Computed values

## Ca2Ni12Si7 (space group P-6)
r²SCAN results
nearest-neighbour Ni–Si distance: 2.20 angstrom
nearest-neighbour Ca–Si distance: 2.94 angstrom

## CrAgAl2 (space group P4/mmm)
r²SCAN results
nearest-neighbour Cr–Al distance: 2.61 angstrom
nearest-neighbour Ag–Al distance: 2.83 angstrom

## BaPtBi (space group C2/m)
r²SCAN+rVV10 results
nearest-neighbour Pt–Bi distance: 2.72 angstrom
nearest-neighbour Ba–Pt distance: 3.13 angstrom

## RbCeSn2Br8 (space group P-1)
r²SCAN+U results
nearest-neighbour Sn–Br distance: 2.67 angstrom
nearest-neighbour Ce–Br distance: 2.90 angstrom
nearest-neighbour Rb–Br distance: 3.36 angstrom

## BaAg2GeTeSe3 (space group P1)
r²SCAN+rVV10 results
nearest-neighbour Ge–Se distance: 2.36 angstrom
nearest-neighbour Ag–Se distance: 2.57 angstrom
nearest-neighbour Ge–Te distance: 2.58 angstrom
nearest-neighbour Ba–Se distance: 3.39 angstrom

## C10H8Br2CuN2 (space group C2/c)
r²SCAN+rVV10 results
nearest-neighbour H–C distance: 1.08 angstrom
nearest-neighbour N–C distance: 1.33 angstrom
nearest-neighbour N–Cu distance: 2.02 angstrom
nearest-neighbour Cu–Br distance: 2.42 angstrom

## RbK2P (space group Fm-3m)
r²SCAN+rVV10 results
nearest-neighbour K–P distance: 3.43 angstrom
nearest-neighbour Rb–K distance: 3.43 angstrom

## C16H19NO3S (space group P2_1)
r²SCAN+rVV10 results
nearest-neighbour C–H distance: 1.08 angstrom
nearest-neighbour C–O distance: 1.23 angstrom
first-neighbor distance r(C–C): 1.35 angstrom
nearest-neighbour O–S distance: 1.44 angstrom
nearest-neighbour C–N distance: 1.47 angstrom

## KSr2LaTe4 (space group P2/m)
r²SCAN+rVV10 results
nearest-neighbour La–Te distance: 3.23 angstrom
nearest-neighbour Sr–Te distance: 3.27 angstrom
nearest-neighbour K–Te distance: 3.35 angstrom

## Zr4Ta2Ge3C3 (space group C2/c)
r²SCAN results
nearest-neighbour Ta–C distance: 2.18 angstrom
nearest-neighbour Zr–C distance: 2.31 angstrom
nearest-neighbour Ta–Ge distance: 2.77 angstrom

## Zr2Rh2Ge (space group C2/c)
r²SCAN results
nearest-neighbour Rh–Ge distance: 2.53 angstrom
nearest-neighbour Zr–Rh distance: 2.72 angstrom

## NiCoSe2 (space group P-4m2)
r²SCAN+rVV10 results
nearest-neighbour Co–Se distance: 2.33 angstrom
nearest-neighbour Ni–Se distance: 2.33 angstrom

## Ge12Si17P3 (space group P1)
r²SCAN results
nearest-neighbour Si–P distance: 2.21 angstrom
nearest-neighbour Ge–P distance: 2.32 angstrom
first-neighbor distance r(Si–Si): 2.33 angstrom
nearest-neighbour Ge–Si distance: 2.37 angstrom

## LiTh2Si2 (space group P4/mbm)
r²SCAN results
first-neighbor distance r(Si–Si): 2.39 angstrom
nearest-neighbour Li–Si distance: 2.97 angstrom
nearest-neighbour Th–Si distance: 3.03 angstrom

## ScIn3F6 (space group I4/m)
r²SCAN results
nearest-neighbour Sc–F distance: 2.02 angstrom
nearest-neighbour In–F distance: 2.60 angstrom

## CdZnSn2Sb4 (space group I-4)
r²SCAN+rVV10 results
nearest-neighbour Zn–Sb distance: 2.64 angstrom
nearest-neighbour Cd–Sb distance: 2.79 angstrom
nearest-neighbour Sn–Sb distance: 2.82 angstrom

## Mn2P2O7 (manganese pyrophosphate) (space group P2_1/c)
r²SCAN+U results
nearest-neighbour P–O distance: 1.52 angstrom
nearest-neighbour Mn–O distance: 2.13 angstrom

## Cu2(NO3)4·5H2O (space group C2/c)
r²SCAN+U+rVV10 results
nearest-neighbour H–O distance: 0.97 angstrom
nearest-neighbour N–O distance: 1.22 angstrom
nearest-neighbour Cu–O distance: 1.96 angstrom

## CdUMoO6 (space group P4_2nm)
r²SCAN+U results
nearest-neighbour Mo–O distance: 1.99 angstrom
nearest-neighbour U–O distance: 2.06 angstrom
nearest-neighbour Cd–O distance: 2.22 angstrom

## YAgCdCl6 (space group P-31c)
r²SCAN+rVV10 results
nearest-neighbour Cd–Cl distance: 2.63 angstrom
nearest-neighbour Y–Cl distance: 2.64 angstrom
nearest-neighbour Ag–Cl distance: 2.75 angstrom

## Y4AsTe3 (space group Cmmm)
r²SCAN+rVV10 results
nearest-neighbour Y–As distance: 2.83 angstrom
nearest-neighbour Y–Te distance: 3.04 angstrom

## Zr5NiZn4 (space group P4/mmm)
r²SCAN results
nearest-neighbour Zr–Ni distance: 2.80 angstrom
nearest-neighbour Zr–Zn distance: 2.87 angstrom

## Ag2Au7In2 (space group Immm)
r²SCAN results
nearest-neighbour Au–In distance: 2.80 angstrom
first-neighbor distance r(Au–Au): 2.84 angstrom
nearest-neighbour Ag–Au distance: 2.86 angstrom

## CaZn4 (space group I4/mmm)
r²SCAN results
first-neighbor distance r(Zn–Zn): 2.48 angstrom
nearest-neighbour Ca–Zn distance: 3.18 angstrom